First-principles data

amorphous Ga-Zn mixed oxide with a molar Ga-to-Zn ratio of 5:1, Ga atom (bonded to 5 O at 1.82 to 2.04 Å), defect-free, quenched sample 3
functional: HSE06 on r2SCAN geometries
remark: such values missed their lab check; a learned potential made the glass
quadrupole interaction constant C_Q of the ⁷¹Ga nucleus: -16.3 MHz

amorphous In-Ga mixed oxide with a molar In-to-Ga ratio of 1:1, Ga atom (with a share of the trapped electrons; neighbours O at 1.88, 1.96, 2.00 and 2.22 Å; nearest metal In at 2.86 Å; 1.57 Å from the defect) at an O vacancy with one H 2.1 Å away (charge -1; as H on metal; the missing O was bonded to 2 In and 1 Ga; the metals nearest to the vacant site are Ga at 1.6 Å, In at 2.0 Å, In at 2.2 Å, In at 3.7 Å and Ga at 3.7 Å)
functional: DFT-r2SCAN
remark: such values missed their lab check; a learned potential made the glass; it may ionize in a larger cell; metals trap two of the electrons, and in HSE06 such forms are almost never as stable as charge +1
quadrupole interaction constant C_Q of the ⁷¹Ga nucleus: -19.5 MHz
EFG asymmetry parameter η: 0.72

amorphous Ga2O3, Ga atom (neighbours O at 1.84, 1.88, 1.96, 1.96 and 2.02 Å; nearest metal Ga at 2.97 Å; 2.41 Å from the defect) at interstitial H (charge +1; as a hydroxyl; nearest metals Ga at 2.4 Å, Ga at 2.4 Å, Ga at 2.5 Å, Ga at 2.5 Å and Ga at 2.6 Å)
functional: HSE06 on r2SCAN geometries
remark: such values missed their lab check; a learned potential made the glass
quadrupole interaction constant C_Q of the ⁷¹Ga nucleus: 16.5 MHz
EFG asymmetry parameter η: 0.65

amorphous In-Ga mixed oxide with a molar In-to-Ga ratio of 1:5, Ga atom (with a share of the trapped electrons; neighbours O at 1.85, 1.86 and 1.92 Å; nearest metal Ga at 2.44 Å; 4.18 Å from the defect) at interstitial H (charge -1; as a hydroxyl; nearest metals Ga at 2.6 Å, Ga at 2.6 Å, Ga at 2.7 Å, Ga at 2.8 Å and Ga at 3.0 Å)
functional: HSE06 on r2SCAN geometries
remark: such values missed their lab check; a learned potential made the glass; metals trap two of the electrons, and in HSE06 such forms are almost never as stable as charge +1; includes a lasting rearrangement of the glass
quadrupole interaction constant C_Q of the ⁷¹Ga nucleus: -20.8 MHz
EFG asymmetry parameter η: 0.40

In-Ga-Zn oxide (amorphous, 1:3:6 metal atomic ratio), Ga atom (bonded to 4 O; to 5 O without the defect; 2.38 Å from the defect) at an O vacancy (charge 0; the missing O was bonded to 1 In, 1 Ga and 2 Zn; nearest metals Zn at 1.6 Å, Zn at 1.7 Å, In at 2.2 Å, Ga at 2.4 Å and Zn at 2.8 Å)
functional: HSE06 on r2SCAN geometries
remark: such values missed their lab check; a learned potential made the glass
quadrupole interaction constant C_Q of the ⁷¹Ga nucleus: 33.8 MHz

In-Ga-Zn oxide (amorphous, 1:4:1 metal atomic ratio), Ga atom (bonded to 5 O; 3.42 Å from the defect) at interstitial H (charge -1; as H on metal; nearest metals In at 1.8 Å, In at 3.0 Å, Ga at 3.1 Å, Ga at 3.2 Å and Ga at 3.2 Å)
functional: HSE06 on r2SCAN geometries
remark: such values missed their lab check; a learned potential made the glass; usually not the lowest form at this charge; includes a lasting rearrangement of the glass
quadrupole interaction constant C_Q of the ⁷¹Ga nucleus: 11.1 MHz

amorphous Ga-Zn oxide (Ga:Zn = 1:1), Ga atom (bonded to 4 O at 1.82 to 1.88 Å) (the 3rd highest in coupling of 3 such), defect-free, quenched sample 4
functional: HSE06 on r2SCAN geometries
remark: such values missed their lab check; a learned potential made the glass; the sign means little, as η is near 1
quadrupole interaction constant C_Q of the ⁷¹Ga nucleus: 10.0 MHz

amorphous In-Ga mixed oxide with a molar In-to-Ga ratio of 1:2, Ga atom (bonded to 5 O; to 4 O without the defect; 3.85 Å from the defect) at an O vacancy holding one H (charge +1; as H on metal; the missing O was bonded to 3 Ga; nearest metals Ga at 1.7 Å, Ga at 1.9 Å, Ga at 2.2 Å, In at 3.2 Å and Ga at 3.7 Å)
functional: DFT-r2SCAN
remark: such values missed their lab check; a learned potential made the glass; includes a lasting rearrangement of the glass
quadrupole interaction constant C_Q of the ⁷¹Ga nucleus: -14.9 MHz
EFG asymmetry parameter η: 0.76

amorphous Ga-Zn oxide (Ga:Zn = 2:1), Ga atom (bonded to 4 O; 3.14 Å from the defect) at interstitial H (charge +1; as a hydroxyl; nearest metals Ga at 2.3 Å, Ga at 2.6 Å, Ga at 2.7 Å, Ga at 3.1 Å and Ga at 3.3 Å)
functional: HSE06 on r2SCAN geometries
remark: such values missed their lab check; a learned potential made the glass; includes a lasting rearrangement of the glass
quadrupole interaction constant C_Q of the ⁷¹Ga nucleus: 17.5 MHz

In-Ga-Zn oxide (amorphous, 2:1:2 metal atomic ratio), Ga atom (bonded to 5 O; 3.75 Å from the defect) at an O vacancy (charge 0; the missing O was bonded to 2 In and 1 Zn; nearest metals In at 1.9 Å, Zn at 2.3 Å, Zn at 2.6 Å, In at 2.7 Å and Zn at 3.2 Å)
functional: LAK on r2SCAN geometries
remark: such values missed their lab check; a learned potential made the glass; it may ionize in a larger cell
quadrupole interaction constant C_Q of the ⁷¹Ga nucleus: 21.7 MHz

In-Ga-Zn oxide (amorphous, 3:2:1 metal atomic ratio), Ga atom (bonded to 5 O; 2.92 Å from the defect) at interstitial H (charge -1; as H on metal; nearest metals In at 1.8 Å, In at 1.9 Å, Ga at 2.9 Å, Ga at 3.0 Å and Ga at 3.1 Å)
functional: DFT-r2SCAN
remark: such values missed their lab check; a learned potential made the glass; usually not the lowest form at this charge; includes a lasting rearrangement of the glass
quadrupole interaction constant C_Q of the ⁷¹Ga nucleus: -8.1 MHz
EFG asymmetry parameter η: 0.20

In-Ga-Zn oxide (amorphous, 2:1:1 metal atomic ratio), Ga atom (bonded to 4 O and 1 H; to 5 O without the defect; 1.70 Å from the defect) at an O vacancy holding two H (charge 0; as two H on metals; the missing O was bonded to 1 In, 2 Ga and 1 Zn; nearest metals Ga at 1.7 Å, Zn at 1.8 Å, In at 2.2 Å, Ga at 3.1 Å and In at 3.7 Å)
functional: DFT-r2SCAN
remark: such values missed their lab check; a learned potential made the glass
quadrupole interaction constant C_Q of the ⁷¹Ga nucleus: 33.5 MHz
EFG asymmetry parameter η: 0.45